Task: estimate the r2SCAN result for SrMg2TeO6 in R-3.
Answer: formation enthalpy -2.30 eV per atom